Relaxed structures from a DFT study of these cases:
- a 2-atom Ti cluster on monolayer MoSe2
- a single Ti adatom on monolayer MoSe2
- a 3-atom Ti cluster on monolayer MoSe2
- a 4-atom Ti cluster on monolayer MoSe2
- a 5-atom Ti cluster on monolayer MoSe2
- a 6-atom Ti cluster on monolayer MoSe2

They can include metastable forms and reference structures, such as a clean host or a free molecule. Learned potentials proposed many of the starting structures, and made any amorphous part.

A slab (Mo16Se32Ti4, net moment 4 μB), relaxed in r2SCAN+rVV10:
52
Lattice="13.2152 0 0 6.6076 11.4447 0 0 0 21.8" pbc="T T F"
Se 1.639 0.954 2.01
Se 4.963 0.953 2.004
Se 8.282 0.962 1.996
Se 3.296 3.81 2
Se 6.591 3.817 1.954
Se 9.932 3.814 1.971
Se 13.209 3.803 2.01
Se 4.949 6.661 1.954
Se 8.262 6.678 1.953
Se 11.572 6.655 1.982
Se 14.87 6.683 2.004
Se 13.203 9.53 2.008
Se 6.617 9.555 1.971
Se 9.897 9.555 1.982
Se 16.538 9.553 1.996
Se 11.524 0.931 2.062
Mo 6.648 0.019 3.628
Mo 4.973 2.874 3.647
Mo 8.255 2.916 3.614
Mo 3.324 5.731 3.647
Mo 6.612 5.725 3.615
Mo 9.896 5.722 3.628
Mo 11.499 8.546 3.621
Mo 5.001 8.552 3.615
Mo 8.252 8.57 3.628
Mo 14.904 8.609 3.628
Mo 3.302 -0.001 3.656
Mo 11.541 2.877 3.674
Mo 14.864 2.859 3.667
Mo 13.213 5.721 3.656
Mo 6.61 11.417 3.674
Mo 16.446 11.402 3.685
Se 4.973 0.945 5.333
Se 11.526 0.932 5.348
Se 1.65 0.954 5.321
Se 3.316 3.822 5.307
Se 9.893 3.844 5.306
Se 13.214 3.813 5.321
Se 6.605 3.851 5.292
Se 4.986 6.656 5.292
Se 8.252 6.672 5.286
Se 14.868 6.696 5.333
Se 6.623 9.506 5.306
Se 13.183 9.518 5.276
Se 11.544 6.624 5.357
Se 9.857 9.546 5.357
Se 8.234 1.173 5.481
Se 16.695 9.405 5.481
Ti 11.628 8.621 6.915
Ti 14.804 8.903 6.912
Ti 13.462 11.23 6.912
Ti 16.17 11.244 6.926

A slab (Mo16Se32Ti4, net moment 2 μB), relaxed in r2SCAN+rVV10:
52
Lattice="13.2152 0 0 6.6076 11.4447 0 0 0 21.8" pbc="T T F"
Se 9.911 9.537 1.939
Se 1.661 0.973 1.955
Se 4.949 0.972 1.955
Se 8.261 0.952 2.011
Se 11.562 0.953 2.014
Se 3.303 3.82 2.008
Se 6.644 3.795 2.045
Se 9.912 3.82 2.011
Se 13.177 3.792 2.046
Se 4.951 6.675 2.01
Se 8.24 6.671 1.96
Se 11.585 6.675 1.955
Se 14.871 6.673 2.011
Se 6.592 9.521 1.96
Se 13.229 9.52 1.956
Se 16.52 9.577 2.045
Mo 9.919 5.782 3.61
Mo 8.264 8.586 3.609
Mo 11.559 8.586 3.61
Mo 6.662 11.42 3.608
Mo 9.912 11.439 3.609
Mo 13.165 11.414 3.607
Mo 9.91 0.076 3.679
Mo 1.658 2.836 3.657
Mo 4.948 2.839 3.657
Mo 8.331 2.822 3.672
Mo 11.489 2.822 3.677
Mo 3.304 5.721 3.672
Mo 6.62 5.738 3.659
Mo 13.195 5.74 3.658
Mo 4.975 8.588 3.661
Mo 14.843 8.59 3.66
Se 1.682 0.928 5.293
Se 4.929 0.927 5.29
Se 3.303 3.802 5.319
Se 6.626 3.8 5.333
Se 13.191 3.802 5.335
Se 4.964 6.68 5.323
Se 8.269 6.713 5.29
Se 11.556 6.715 5.295
Se 14.856 6.681 5.319
Se 6.645 9.527 5.29
Se 9.912 9.538 5.266
Se 13.178 9.528 5.293
Se 16.515 9.56 5.335
Se 8.101 0.865 5.451
Se 11.732 0.859 5.461
Se 9.913 4.003 5.457
Ti 11.308 2.709 6.937
Ti 9.91 0.304 6.966
Ti 8.499 2.72 6.967
Ti 9.806 1.853 8.997

A slab (Mo16Se32Ti4, net moment 2 μB), relaxed in r2SCAN+rVV10:
52
Lattice="13.2152 0 0 6.6076 11.4447 0 0 0 21.8" pbc="T T F"
Se 4.956 0.954 1.938
Se 1.638 0.935 1.957
Se 8.274 0.935 1.955
Se 11.563 0.994 2.046
Se 3.314 3.835 1.956
Se 6.601 3.834 1.957
Se 9.911 3.813 2.013
Se 13.215 3.814 2.012
Se 4.955 6.681 2.01
Se 8.294 6.657 2.045
Se 11.564 6.677 2.012
Se 14.83 6.656 2.047
Se 6.602 9.536 2.011
Se 9.89 9.532 1.958
Se 13.239 9.534 1.956
Se 16.522 9.535 2.013
Mo 3.309 0.002 3.608
Mo 6.604 0.003 3.609
Mo 1.705 2.831 3.605
Mo 8.209 2.826 3.607
Mo 4.957 2.856 3.608
Mo 11.568 8.644 3.607
Mo 0.021 0.006 3.661
Mo 9.887 0.008 3.661
Mo 11.564 2.94 3.679
Mo 3.311 5.7 3.658
Mo 6.6 5.702 3.659
Mo 9.978 5.685 3.674
Mo 13.145 5.682 3.679
Mo 4.956 8.583 3.673
Mo 8.273 8.599 3.661
Mo 14.849 8.601 3.663
Se 1.69 0.943 5.291
Se 8.222 0.943 5.295
Se 4.956 0.954 5.265
Se 11.561 0.981 5.338
Se 3.333 3.789 5.29
Se 6.581 3.788 5.29
Se 4.955 6.664 5.322
Se 8.278 6.664 5.337
Se 14.843 6.662 5.336
Se 6.616 9.543 5.322
Se 16.509 9.544 5.321
Se 9.922 9.574 5.29
Se 13.206 9.576 5.294
Se 9.751 3.725 5.448
Se 13.383 3.719 5.449
Se 11.561 6.862 5.45
Ti 11.566 3.19 6.952
Ti 10.17 5.572 6.968
Ti 12.933 5.557 6.952
Ti 11.496 4.807 9.037

A slab (Mo16Se32Ti4, net moment 2 μB), relaxed in r2SCAN+rVV10:
52
Lattice="13.2152 0 0 6.6076 11.4447 0 0 0 21.8" pbc="T T F"
Se 11.526 0.987 1.848
Se 8.218 6.68 1.844
Se 6.568 9.584 1.763
Se 9.92 9.619 1.838
Se 16.418 9.653 1.821
Se 1.649 1.002 1.882
Se 4.914 1.024 1.942
Se 8.195 1.055 1.937
Se 9.892 3.824 1.887
Se 3.285 3.863 1.935
Se 13.223 3.867 1.904
Se 5.002 6.651 1.914
Se 11.561 6.749 1.871
Se 14.855 6.727 1.93
Se 13.186 9.624 1.921
Se 6.586 3.932 2.018
Mo 8.208 8.613 3.423
Mo 18.124 8.663 3.384
Mo 9.887 0.074 3.537
Mo 11.586 2.864 3.525
Mo 9.884 5.792 3.478
Mo 11.522 8.652 3.535
Mo 19.796 11.432 3.48
Mo 3.245 0.026 3.562
Mo 6.559 0.077 3.6
Mo 4.894 2.91 3.616
Mo 8.246 2.949 3.59
Mo 14.845 2.889 3.577
Mo 13.173 5.771 3.57
Mo 16.507 5.762 3.581
Mo 14.85 8.66 3.558
Mo 6.716 5.87 3.675
Se 9.981 3.91 5.125
Se 1.564 0.904 5.213
Se 11.588 0.917 5.196
Se 4.879 0.981 5.249
Se 13.197 3.845 5.213
Se 14.835 6.743 5.213
Se 11.474 6.766 5.229
Se 4.954 6.859 5.213
Se 9.797 9.516 5.211
Se 13.177 9.584 5.219
Se 16.585 9.615 5.167
Se 8.256 1.007 5.254
Se 3.243 3.869 5.26
Se 6.493 3.93 5.328
Ti 6.524 9.274 5.279
Ti 8.85 7.115 5.776
Ti 8.355 3.148 6.808
Ti 6.809 6.058 6.766
Se 7.315 8.392 7.486
Se 8.759 5.285 8.014

A slab (Mo16Se32Ti4, net moment 4 μB), relaxed in PBEsol:
52
Lattice="13.0708 0 0 6.5354 11.3196 0 0 0 21.5617" pbc="T T F"
Se 8.192 0.951 1.946
Se 6.519 3.778 1.907
Se 9.826 3.779 1.923
Se 4.897 6.586 1.907
Se 8.175 6.606 1.909
Se 11.447 6.587 1.938
Se 16.356 9.449 1.946
Se 6.552 9.45 1.922
Se 9.794 9.45 1.938
Se 1.618 0.943 1.964
Se 4.903 0.945 1.953
Se 11.397 0.92 2.014
Se 3.259 3.768 1.955
Se 13.062 3.76 1.964
Se 14.707 6.603 1.953
Se 13.059 9.426 1.977
Mo 3.266 0 3.616
Mo 6.566 0.038 3.594
Mo 4.921 2.84 3.606
Mo 11.411 2.844 3.634
Mo 14.7 2.827 3.626
Mo 8.168 2.884 3.57
Mo 3.286 5.671 3.606
Mo 6.542 5.664 3.577
Mo 9.791 5.663 3.592
Mo 13.07 5.658 3.616
Mo 4.947 8.461 3.57
Mo 8.166 8.478 3.592
Mo 11.369 8.45 3.59
Mo 14.753 8.497 3.594
Mo 6.534 11.29 3.634
Mo 16.268 11.279 3.646
Se 13.045 9.418 5.214
Se 1.628 0.943 5.288
Se 4.909 0.94 5.309
Se 11.396 0.92 5.318
Se 3.282 3.781 5.271
Se 6.536 3.806 5.26
Se 9.782 3.8 5.277
Se 13.067 3.769 5.288
Se 11.425 6.538 5.34
Se 4.931 6.587 5.26
Se 8.167 6.602 5.26
Se 14.706 6.611 5.309
Se 6.548 9.402 5.277
Se 9.741 9.456 5.34
Se 8.141 1.16 5.412
Se 16.512 9.301 5.412
Ti 11.507 8.531 6.818
Ti 14.644 8.803 6.86
Ti 13.312 11.11 6.86
Ti 15.974 11.11 6.858

A slab (Mo16Se32Ti4, net moment 4 μB), relaxed in rev-vdW-DF2:
52
Lattice="13.2148 0 0 6.6074 11.4444 0 0 0 21.7994" pbc="T T F"
Se 6.593 3.819 1.938
Se 4.952 6.661 1.938
Se 8.264 6.679 1.941
Se 11.523 0.93 2.045
Se 1.636 0.953 1.993
Se 4.956 0.957 1.982
Se 8.28 0.963 1.98
Se 3.296 3.81 1.984
Se 9.932 3.82 1.954
Se 13.206 3.801 1.993
Se 11.573 6.66 1.968
Se 14.869 6.675 1.982
Se 13.205 9.531 2.007
Se 6.623 9.553 1.954
Se 9.902 9.553 1.968
Se 16.537 9.55 1.98
Mo 6.635 0.042 3.635
Mo 4.974 2.871 3.646
Mo 8.258 2.917 3.612
Mo 3.322 5.733 3.646
Mo 6.613 5.725 3.617
Mo 9.899 5.725 3.632
Mo 11.495 8.544 3.627
Mo 5.003 8.555 3.612
Mo 8.256 8.572 3.632
Mo 14.917 8.586 3.635
Mo 3.302 0.001 3.654
Mo 11.538 2.876 3.672
Mo 14.862 2.858 3.664
Mo 13.215 5.72 3.654
Mo 6.608 11.415 3.672
Mo 16.445 11.402 3.688
Se 1.646 0.954 5.336
Se 3.317 3.822 5.32
Se 6.607 3.85 5.309
Se 9.893 3.844 5.325
Se 13.212 3.81 5.336
Se 4.986 6.658 5.309
Se 8.255 6.673 5.307
Se 6.623 9.507 5.325
Se 13.191 9.523 5.264
Se 11.524 0.931 5.363
Se 4.96 0.953 5.357
Se 11.552 6.614 5.389
Se 14.868 6.68 5.357
Se 9.852 9.558 5.389
Se 8.23 1.163 5.471
Se 16.685 9.407 5.471
Ti 11.645 8.63 6.901
Ti 14.796 8.914 6.945
Ti 13.466 11.217 6.944
Ti 16.122 11.216 6.95

A slab (Mo16Se32Ti4, net moment 2 μB), relaxed in PBEsol:
52
Lattice="13.0708 0 0 6.5354 11.3196 0 0 0 21.5617" pbc="T T F"
Se 1.644 0.965 1.907
Se 4.892 0.965 1.907
Se 8.146 6.6 1.907
Se 11.461 6.601 1.907
Se 6.521 9.414 1.907
Se 9.803 9.433 1.893
Se 13.085 9.413 1.907
Se 8.174 0.946 1.974
Se 11.433 0.946 1.973
Se 3.268 3.779 1.969
Se 6.567 3.755 1.998
Se 9.803 3.769 1.973
Se 13.039 3.755 1.997
Se 4.897 6.601 1.969
Se 14.71 6.601 1.969
Se 16.338 9.47 1.998
Mo 9.804 0.06 3.647
Mo 1.636 2.806 3.62
Mo 4.9 2.806 3.621
Mo 8.221 2.8 3.647
Mo 11.384 2.8 3.647
Mo 3.268 5.66 3.636
Mo 6.554 5.673 3.62
Mo 9.804 5.724 3.564
Mo 13.051 5.673 3.62
Mo 4.923 8.499 3.62
Mo 8.173 8.492 3.568
Mo 11.434 8.492 3.568
Mo 14.683 8.5 3.621
Mo 6.591 11.288 3.564
Mo 9.803 11.316 3.568
Mo 13.015 11.287 3.563
Se 9.803 9.433 5.232
Se 1.66 0.915 5.261
Se 4.876 0.915 5.261
Se 3.267 3.758 5.287
Se 6.551 3.765 5.312
Se 13.055 3.764 5.311
Se 4.915 6.611 5.287
Se 8.181 6.64 5.261
Se 11.426 6.64 5.262
Se 14.691 6.611 5.287
Se 6.573 9.425 5.261
Se 13.033 9.425 5.261
Se 16.339 9.451 5.312
Se 8.002 0.846 5.39
Se 11.605 0.845 5.39
Se 9.802 3.968 5.39
Ti 9.803 0.325 6.902
Ti 8.45 2.667 6.901
Ti 11.156 2.667 6.899
Ti 9.806 1.887 8.957

A slab (Mo16Se32Ti4, net moment 2 μB), relaxed in rev-vdW-DF2:
52
Lattice="13.2148 0 0 6.6074 11.4444 0 0 0 21.7994" pbc="T T F"
Se 1.661 0.976 1.936
Se 4.947 0.975 1.935
Se 8.236 6.672 1.936
Se 11.586 6.674 1.936
Se 6.592 9.518 1.936
Se 9.912 9.537 1.921
Se 13.228 9.519 1.936
Se 8.263 0.956 2.008
Se 11.56 0.955 2.008
Se 3.302 3.819 1.997
Se 6.639 3.798 2.027
Se 9.91 3.81 2.009
Se 13.182 3.795 2.031
Se 4.952 6.675 1.999
Se 14.871 6.673 1.996
Se 16.52 9.574 2.029
Mo 9.911 5.788 3.602
Mo 8.262 8.585 3.605
Mo 11.56 8.585 3.607
Mo 6.666 11.411 3.602
Mo 9.912 11.441 3.606
Mo 13.158 11.412 3.603
Mo 9.912 0.062 3.689
Mo 1.655 2.836 3.661
Mo 4.952 2.837 3.657
Mo 8.311 2.832 3.689
Mo 11.508 2.828 3.69
Mo 3.303 5.722 3.673
Mo 6.627 5.737 3.66
Mo 13.196 5.738 3.658
Mo 4.978 8.593 3.661
Mo 14.844 8.592 3.657
Se 1.682 0.925 5.309
Se 4.927 0.927 5.308
Se 3.305 3.801 5.335
Se 4.968 6.682 5.335
Se 8.27 6.715 5.308
Se 11.553 6.714 5.308
Se 14.854 6.684 5.335
Se 6.648 9.526 5.308
Se 9.911 9.537 5.278
Se 13.178 9.526 5.308
Se 6.619 3.807 5.359
Se 13.198 3.807 5.362
Se 16.516 9.553 5.36
Se 8.093 0.859 5.452
Se 11.732 0.857 5.454
Se 9.911 4.006 5.452
Ti 9.912 0.346 6.981
Ti 8.559 2.689 6.984
Ti 11.268 2.69 6.979
Ti 9.915 1.906 9.064

A slab (Mo16Se32Ti5), relaxed in r2SCAN+rVV10:
53
Lattice="13.2152 0 0 6.6076 11.4447 0 0 0 21.8" pbc="T T F"
Se 1.655 0.956 1.932
Se 11.569 0.97 1.937
Se 6.625 9.534 1.937
Se 4.965 0.934 1.993
Se 8.249 0.925 1.993
Se 3.291 3.833 1.993
Se 6.623 3.824 1.971
Se 9.912 3.823 1.992
Se 13.2 3.842 1.991
Se 4.926 6.681 1.993
Se 8.267 6.673 1.993
Se 11.575 6.683 2.032
Se 9.927 9.51 1.992
Se 16.492 9.522 1.968
Se 14.874 6.68 2.055
Se 13.222 9.54 2.055
Mo 0.003 0.002 3.596
Mo 8.272 2.828 3.612
Mo 11.56 2.838 3.638
Mo 14.834 2.826 3.62
Mo 4.963 2.866 3.59
Mo 6.585 5.75 3.612
Mo 8.238 8.592 3.638
Mo 18.185 8.632 3.609
Mo 9.864 11.433 3.62
Mo 16.568 11.433 3.609
Mo 6.61 0.023 3.667
Mo 3.325 5.713 3.668
Mo 9.909 5.721 3.669
Mo 13.211 5.712 3.695
Mo 11.552 8.585 3.696
Mo 14.898 8.601 3.694
Se 1.613 0.931 5.283
Se 11.596 0.938 5.281
Se 6.637 3.832 5.254
Se 9.901 3.797 5.334
Se 13.204 3.779 5.31
Se 8.239 6.676 5.334
Se 11.551 6.669 5.343
Se 9.874 9.546 5.31
Se 6.61 9.573 5.281
Se 16.564 9.563 5.306
Se 4.822 0.951 5.379
Se 3.234 3.7 5.38
Se 14.887 6.663 5.374
Se 13.214 9.561 5.374
Se 8.444 0.871 5.466
Se 4.976 6.878 5.466
Ti 6.584 0.338 6.922
Ti 5.159 2.979 6.905
Ti 3.585 5.533 6.922
Ti 6.369 5.547 6.95
Ti 7.988 2.742 6.95

A slab (Mo16Se32Ti5, net moment 6 μB), relaxed in r2SCAN+rVV10:
53
Lattice="13.2152 0 0 6.6076 11.4447 0 0 0 21.8" pbc="T T F"
Se 4.969 0.946 1.979
Se 8.275 0.933 2.009
Se 1.655 0.955 1.953
Se 11.543 0.959 1.972
Se 3.305 3.812 1.95
Se 6.611 3.833 2.01
Se 9.899 3.792 1.952
Se 13.202 3.823 1.952
Se 4.941 6.688 2.023
Se 8.24 6.687 2.004
Se 11.577 6.698 1.954
Se 14.852 6.691 1.971
Se 6.59 9.543 2.022
Se 9.897 9.526 2.01
Se 13.24 9.533 2.007
Se 16.591 9.496 2.088
Mo 3.295 0.022 3.629
Mo 13.197 0.062 3.626
Mo 4.931 2.859 3.628
Mo 8.28 2.856 3.65
Mo 11.561 2.872 3.628
Mo 14.857 2.869 3.605
Mo 9.957 5.694 3.588
Mo 13.206 5.718 3.628
Mo 16.454 5.705 3.626
Mo 6.582 5.756 3.644
Mo 8.217 8.59 3.644
Mo 9.948 0.019 3.676
Mo 5.065 8.521 3.719
Mo 14.867 8.543 3.676
Mo 11.579 8.57 3.65
Mo 13.22 11.441 3.66
Se 1.655 0.996 5.278
Se 4.944 0.961 5.296
Se 8.268 0.951 5.316
Se 11.57 1.001 5.318
Se 3.269 3.79 5.28
Se 6.6 3.787 5.304
Se 9.921 3.831 5.306
Se 13.217 3.813 5.279
Se 14.83 6.647 5.318
Se 11.554 6.66 5.304
Se 13.221 9.531 5.318
Se 9.932 9.557 5.305
Se 8.374 6.609 5.363
Se 16.567 9.51 5.365
Se 4.764 6.538 5.525
Se 6.632 9.772 5.527
Ti 6.647 5.816 6.93
Ti 5.251 8.412 6.926
Ti 8.198 8.5 6.93
Ti 9.224 6.115 7.659
Ti 7.104 7.341 8.828

A slab (Mo16Se32Ti5, net moment 2 μB), relaxed in r2SCAN+rVV10:
53
Lattice="13.2152 0 0 6.6076 11.4447 0 0 0 21.8" pbc="T T F"
Se 1.644 0.925 1.96
Se 8.258 0.949 1.956
Se 4.942 0.962 1.965
Se 11.565 0.956 2.001
Se 3.326 3.837 1.957
Se 6.589 3.831 1.989
Se 9.88 3.83 2
Se 13.209 3.819 1.971
Se 4.985 6.673 2.019
Se 11.532 6.696 2
Se 14.863 6.673 2.002
Se 6.626 9.512 2.019
Se 9.888 9.545 1.99
Se 13.219 9.54 1.958
Se 16.537 9.526 1.982
Se 8.322 6.641 2.093
Mo 3.304 0.016 3.641
Mo 6.6 0.005 3.616
Mo 1.706 2.836 3.581
Mo 8.202 2.838 3.629
Mo 4.941 2.855 3.642
Mo 11.533 2.9 3.609
Mo 13.16 5.726 3.608
Mo 11.553 8.646 3.631
Mo 14.861 8.607 3.632
Mo 16.495 11.439 3.631
Mo 3.316 5.705 3.654
Mo 6.611 5.687 3.691
Mo 10.024 5.657 3.709
Mo 4.96 8.582 3.67
Mo 8.292 8.599 3.692
Mo 6.625 11.439 3.655
Se 8.233 0.928 5.287
Se 1.654 0.976 5.32
Se 4.961 0.951 5.293
Se 11.556 0.952 5.293
Se 3.285 3.805 5.323
Se 6.577 3.782 5.324
Se 13.292 3.767 5.292
Se 4.957 6.671 5.327
Se 14.862 6.68 5.294
Se 6.612 9.537 5.329
Se 16.508 9.544 5.305
Se 9.924 9.582 5.324
Se 13.225 9.574 5.287
Se 8.324 6.638 5.373
Se 9.747 3.675 5.498
Se 11.6 6.899 5.511
Ti 11.658 3.026 6.906
Ti 13.119 5.558 6.894
Ti 10.32 5.483 6.966
Ti 14.421 3.149 7.458
Ti 12.185 4.392 8.94

A slab (Mo16Se32Ti5, net moment 4 μB), relaxed in r2SCAN+rVV10:
53
Lattice="13.2152 0 0 6.6076 11.4447 0 0 0 21.8" pbc="T T F"
Se 11.625 0.917 1.848
Se 1.656 0.992 1.781
Se 6.575 9.512 1.781
Se 10.013 9.473 1.752
Se 4.999 0.935 1.851
Se 8.284 0.975 1.943
Se 3.343 3.807 1.902
Se 9.922 3.786 1.937
Se 13.242 3.855 1.889
Se 8.302 6.637 1.851
Se 4.967 6.653 1.885
Se 11.565 6.665 1.947
Se 13.221 9.539 1.937
Se 16.49 9.498 1.882
Se 6.622 3.801 1.994
Se 14.846 6.687 1.966
Mo 8.291 8.613 3.372
Mo 9.897 11.393 3.37
Mo 11.658 2.803 3.521
Mo 1.675 2.858 3.515
Mo 4.96 8.564 3.511
Mo 6.701 11.389 3.483
Mo 16.614 11.388 3.515
Mo 6.563 0.005 3.58
Mo 4.921 2.731 3.59
Mo 8.29 2.868 3.603
Mo 3.321 5.717 3.568
Mo 9.888 5.739 3.592
Mo 13.189 5.719 3.616
Mo 6.675 5.827 3.564
Mo 11.57 8.581 3.565
Mo 14.853 8.612 3.612
Se 1.781 0.937 5.149
Se 6.68 9.428 5.146
Se 8.428 0.856 5.184
Se 11.699 0.869 5.162
Se 10.114 3.725 5.22
Se 3.289 3.779 5.213
Se 13.272 3.772 5.21
Se 6.352 3.986 5.243
Se 4.979 6.711 5.212
Se 14.874 6.675 5.247
Se 9.896 9.54 5.216
Se 16.577 9.512 5.209
Se 11.469 6.718 5.312
Se 13.13 9.609 5.315
Ti 4.655 0.382 5.554
Ti 8.599 7.211 5.555
Ti 6.598 1.863 6.324
Ti 8.294 4.752 6.323
Ti 5.909 4.235 7.702
Se 4.774 1.817 7.874
Se 7.443 6.383 7.901

A slab (Mo16Se32Ti5), relaxed in PBEsol:
53
Lattice="13.0708 0 0 6.5354 11.3196 0 0 0 21.5617" pbc="T T F"
Se 4.904 0.915 1.943
Se 8.161 0.915 1.939
Se 1.648 0.952 1.898
Se 11.452 0.965 1.888
Se 3.245 3.789 1.942
Se 6.541 3.776 1.937
Se 13.046 3.805 1.94
Se 4.873 6.61 1.939
Se 6.561 9.435 1.888
Se 9.818 9.395 1.94
Se 16.311 9.417 1.906
Se 9.801 3.783 1.956
Se 8.176 6.596 1.956
Se 11.447 6.609 1.992
Se 14.718 6.603 2.013
Se 13.078 9.445 2.013
Mo 0.004 0.002 3.555
Mo 6.54 0.044 3.63
Mo 4.89 2.823 3.558
Mo 8.179 2.783 3.578
Mo 11.433 2.808 3.602
Mo 14.66 2.821 3.582
Mo 3.308 5.642 3.63
Mo 6.5 5.692 3.578
Mo 9.802 5.659 3.642
Mo 8.149 8.497 3.602
Mo 14.745 8.513 3.648
Mo 17.982 8.544 3.561
Mo 9.773 11.285 3.582
Mo 16.39 11.301 3.56
Mo 13.067 5.645 3.657
Mo 11.422 8.494 3.657
Se 1.605 0.927 5.241
Se 11.472 0.926 5.247
Se 6.552 3.783 5.198
Se 6.538 9.472 5.247
Se 4.772 0.924 5.337
Se 3.186 3.671 5.337
Se 9.785 3.743 5.3
Se 13.053 3.743 5.291
Se 8.134 6.602 5.3
Se 11.432 6.6 5.317
Se 14.746 6.586 5.336
Se 9.768 9.432 5.291
Se 13.077 9.478 5.336
Se 16.382 9.458 5.277
Se 8.377 0.825 5.424
Se 4.903 6.842 5.424
Ti 5.092 2.94 6.836
Ti 6.553 0.418 6.864
Ti 7.827 2.62 6.894
Ti 3.638 5.466 6.864
Ti 6.183 5.468 6.894

A slab (Mo16Se32Ti5), relaxed in rev-vdW-DF2:
53
Lattice="13.2148 0 0 6.6074 11.4444 0 0 0 21.7994" pbc="T T F"
Se 1.665 0.962 1.93
Se 11.574 0.972 1.92
Se 6.629 9.538 1.92
Se 16.496 9.524 1.94
Se 4.955 0.927 1.975
Se 8.254 0.926 1.974
Se 3.28 3.828 1.975
Se 6.613 3.818 1.971
Se 9.908 3.823 1.984
Se 13.191 3.843 1.968
Se 4.929 6.685 1.973
Se 8.264 6.669 1.983
Se 11.574 6.683 2.016
Se 14.883 6.675 2.041
Se 9.924 9.502 1.968
Se 13.222 9.551 2.041
Mo 0.003 0.002 3.595
Mo 8.273 2.814 3.619
Mo 11.56 2.841 3.64
Mo 4.941 2.853 3.601
Mo 14.82 2.853 3.623
Mo 6.573 5.758 3.619
Mo 8.24 8.591 3.64
Mo 18.18 8.637 3.606
Mo 9.881 11.408 3.622
Mo 16.569 11.426 3.606
Mo 6.611 0.046 3.67
Mo 3.346 5.702 3.67
Mo 9.913 5.723 3.677
Mo 13.21 5.707 3.691
Mo 11.548 8.587 3.692
Mo 14.907 8.607 3.685
Se 1.621 0.936 5.29
Se 11.601 0.938 5.297
Se 6.624 3.824 5.253
Se 9.898 3.79 5.344
Se 13.194 3.787 5.338
Se 8.232 6.677 5.344
Se 9.876 9.533 5.338
Se 6.613 9.578 5.297
Se 16.56 9.561 5.327
Se 4.829 0.936 5.389
Se 3.225 3.714 5.389
Se 11.559 6.673 5.363
Se 14.903 6.659 5.377
Se 13.219 9.577 5.377
Se 8.458 0.839 5.487
Se 4.956 6.905 5.487
Ti 5.156 2.977 6.92
Ti 6.616 0.458 6.96
Ti 7.891 2.646 6.985
Ti 3.704 5.501 6.96
Ti 6.237 5.511 6.985

A slab (Mo16Se32Ti5, net moment 6 μB), relaxed in PBEsol:
53
Lattice="13.0708 0 0 6.5354 11.3196 0 0 0 21.5617" pbc="T T F"
Se 1.638 0.946 1.9
Se 4.917 0.934 1.933
Se 11.414 0.953 1.927
Se 3.268 3.769 1.899
Se 9.793 3.754 1.905
Se 13.054 3.783 1.913
Se 11.448 6.621 1.906
Se 14.685 6.618 1.927
Se 8.187 0.925 1.967
Se 6.542 3.787 1.961
Se 4.893 6.617 1.976
Se 8.142 6.619 1.976
Se 6.519 9.434 1.976
Se 9.794 9.42 1.961
Se 13.095 9.427 1.967
Se 16.401 9.397 2.028
Mo 3.254 0.019 3.585
Mo 9.841 0.01 3.637
Mo 13.057 0.06 3.58
Mo 4.878 2.832 3.585
Mo 8.194 2.832 3.613
Mo 11.43 2.844 3.594
Mo 14.697 2.834 3.565
Mo 9.851 5.632 3.555
Mo 16.279 5.641 3.58
Mo 6.501 5.671 3.618
Mo 13.056 5.659 3.594
Mo 8.142 8.514 3.618
Mo 11.447 8.468 3.613
Mo 14.715 8.451 3.637
Mo 13.076 11.317 3.621
Mo 4.983 8.443 3.677
Se 1.637 0.98 5.248
Se 3.237 3.752 5.249
Se 13.076 3.77 5.248
Se 8.181 0.941 5.281
Se 4.886 0.952 5.258
Se 11.449 0.985 5.286
Se 6.528 3.725 5.285
Se 9.81 3.797 5.288
Se 8.278 6.54 5.308
Se 11.419 6.586 5.288
Se 14.674 6.572 5.286
Se 13.079 9.424 5.281
Se 16.381 9.408 5.344
Se 9.841 9.464 5.285
Se 4.719 6.473 5.445
Se 6.557 9.657 5.446
Ti 6.564 5.737 6.859
Ti 5.21 8.312 6.886
Ti 8.117 8.426 6.859
Ti 9.127 6.051 7.567
Ti 7.064 7.242 8.741

A slab (Mo16Se32Ti5, net moment 6 μB), relaxed in rev-vdW-DF2:
53
Lattice="13.2148 0 0 6.6074 11.4444 0 0 0 21.7994" pbc="T T F"
Se 1.657 0.956 1.931
Se 3.304 3.81 1.931
Se 9.899 3.799 1.938
Se 13.2 3.823 1.939
Se 11.571 6.694 1.938
Se 4.969 0.946 1.966
Se 8.274 0.937 1.995
Se 11.541 0.962 1.953
Se 6.612 3.83 1.995
Se 4.948 6.685 2.007
Se 8.234 6.691 2.011
Se 14.849 6.691 1.953
Se 6.595 9.539 2.007
Se 9.9 9.525 1.995
Se 13.236 9.532 1.995
Se 16.58 9.502 2.056
Mo 3.29 0.02 3.629
Mo 13.2 0.063 3.619
Mo 4.932 2.863 3.628
Mo 11.557 2.873 3.628
Mo 14.859 2.866 3.605
Mo 9.96 5.694 3.6
Mo 13.202 5.721 3.628
Mo 16.456 5.704 3.619
Mo 9.948 0.013 3.672
Mo 8.282 2.862 3.653
Mo 6.575 5.736 3.66
Mo 5.042 8.534 3.712
Mo 14.874 8.545 3.672
Mo 8.23 8.605 3.66
Mo 11.573 8.563 3.653
Mo 13.219 11.442 3.66
Se 1.653 0.994 5.298
Se 4.942 0.962 5.31
Se 8.271 0.951 5.33
Se 11.572 0.998 5.331
Se 3.27 3.794 5.298
Se 6.599 3.771 5.337
Se 9.924 3.83 5.329
Se 13.217 3.813 5.293
Se 14.833 6.646 5.331
Se 11.556 6.657 5.329
Se 13.223 9.528 5.331
Se 9.945 9.566 5.337
Se 8.374 6.61 5.385
Se 16.559 9.514 5.387
Se 4.778 6.548 5.498
Se 6.63 9.755 5.499
Ti 6.632 5.814 6.946
Ti 8.193 8.516 6.946
Ti 5.265 8.405 6.952
Ti 9.174 6.148 7.716
Ti 7.081 7.356 8.844
